Within DFT-r2SCAN, InGa₂Sb₃ (P6₃mc) is found to have a lowest ω_opt(Γ) (< 0 if imaginary) of 26.02 cm^-1, a lattice thermal conductivity at 300 K, averaged over x, y and z of 13.00 W/(m·K), a κL perpendicular to c at 300 K of 14.66 W/(m·K) and a mean phonon thermal conductivity κph at 300 K, excluding phonon-isotope scattering of 13.17 W/(m·K). HfVB₂ (Amm2) was studied in DFT-PBEsol, where its lowest ω_opt(Γ) (< 0 if imaginary) equals 232.1 cm^-1, its dimensionless electron–phonon coupling λel-ph equals 0.274 and its average distance an electron travels between collisions at 300 K equals 7.942 nm. Within DFT-PBEsol, InBSb₂ (P-4m2) is found to have a lowest ω_opt(Γ) (< 0 if imaginary) of 21.23 cm^-1. Within DFT-PBEsol, NaCa₂PO (P4/mmm) is found to have a lowest ω_opt(Γ) (< 0 if imaginary) of 88.49 cm^-1. Zr₂AuAg (Pmm2) was studied in PET-OMat-S (machine-learned potential), where its lowest ω_opt(Γ) (< 0 if imaginary) equals 69.32 cm^-1. Al₂S₃ (aluminum sulfide) (C2/m) (-3% biaxial strain in (001), no Poisson relaxation) was studied in r2SCAN+D3(BJ), where its lowest ω_opt(Γ) (< 0 if imaginary) equals 59.95 cm^-1. Within MACE-MPA-0 (machine-learned potential), LaTiNi₂ (Amm2) (remark: doubtful: it relaxed to a cell whose proportions differ from the given one's by over 8%) is found to have a lowest ω_opt(Γ) (< 0 if imaginary) of 68.92 cm^-1. K₂FeGeTe₄ (I-42m) (uniaxial strain ε = +1% along [001]) was studied in SevenNet-l3i5+D3(BJ) (machine-learned potential), where its lowest ω_opt(Γ) (< 0 if imaginary) equals 38.07 cm^-1. Within SevenNet-l3i5 (machine-learned potential), Heusler MnCo₂Sn (uniaxial strain ε = +3% along [110]) is found to have a lowest ω_opt(Γ) (< 0 if imaginary) of 110.3 cm^-1. Li₄ZnAs₂ (R-3m) was studied in PET-MAD-S 1.6 (machine-learned potential), where its lowest ω_opt(Γ) (< 0 if imaginary) equals 36.62 cm^-1. Within HSEsol+SOC, Fr₂ZnF₄ (I4/mmm) is found to have a lowest ω_opt(Γ) (< 0 if imaginary) of 47.94 cm^-1. Within DFT-PBEsol, LaCoH₆ (R-3m) ((0001) in-plane biaxial strain of -1.5%) is found to have a lowest ω_opt(Γ) (< 0 if imaginary) of 111.3 cm^-1, an orientationally averaged electronic relative permittivity εr,∞ of 8.570, a directionally averaged long-wavelength refractive index of 2.927 and an extraordinary minus ordinary refractive index of 0.044. Within rev-vdW-DF2, In₂S₂Se (Immm) is found to have a lowest ω_opt(Γ) (< 0 if imaginary) of -52.56 cm^-1. Ti3AlC (Pm-3m) was studied in DFT-r2SCAN, where its lowest ω_opt(Γ) (< 0 if imaginary) equals 222.2 cm^-1. Within DFT-r2SCAN, MnFe₂Al₃ (P4/mmm) (remark: doubtful: it relaxed to a cell whose proportions differ from the given one's by over 8%) is found to have a lowest ω_opt(Γ) (< 0 if imaginary) of 130.4 cm^-1. Within DFT-r2SCAN, Pb₂IrO₃ (Immm) is found to have a lowest ω_opt(Γ) (< 0 if imaginary) of -128.5 cm^-1. Zr₂AgAl (P4/mmm) (uniaxial strain ε = +0.5% along [110]) was studied in DFT-PBEsol, where its lowest ω_opt(Γ) (< 0 if imaginary) equals 113.7 cm^-1. TaRh (P4/mmm) was studied in PET-OMAD-S (machine-learned potential), where its lowest ω_opt(Γ) (< 0 if imaginary) equals 140.4 cm^-1. Within HSE06+D3, YVS₄ (P-1) is found to have a lowest ω_opt(Γ) (< 0 if imaginary) of 79.25 cm^-1. ordered Mg₀.₄Cd₀.₆Se (I-4m2) was studied in DFT-r2SCAN, where its lowest ω_opt(Γ) (< 0 if imaginary) equals 36.92 cm^-1, its orientationally averaged electronic relative permittivity εr,∞ equals 5.417 and its directionally averaged long-wavelength refractive index equals 2.327. CaLaIrIn (Amm2) was studied in DFT-PBEsol, where its lowest ω_opt(Γ) (< 0 if imaginary) equals 76.75 cm^-1. Within DFT-PBEsol, NaSbSe₂ (R-3m) (lattice parameters set to NaGdSe₂ values) is found to have a lowest ω_opt(Γ) (< 0 if imaginary) of 70.37 cm^-1. KRhTe2 (P-3m1) was studied in DFT-r2SCAN, where its lowest ω_opt(Γ) (< 0 if imaginary) equals 92.47 cm^-1, its lattice thermal conductivity at 300 K, averaged over x, y and z equals 5.008 W/(m·K), its κL perpendicular to c at 300 K equals 6.449 W/(m·K), its c-axis component of the lattice thermal conductivity tensor at 300 K equals 2.126 W/(m·K) and its mean phonon thermal conductivity κph at 300 K, excluding phonon-isotope scattering equals 5.105 W/(m·K). SrAgBi (I41md) (at 2 GPa) was studied in MACE-MPA-0 (machine-learned potential), where its lowest ω_opt(Γ) (< 0 if imaginary) equals 32.62 cm^-1.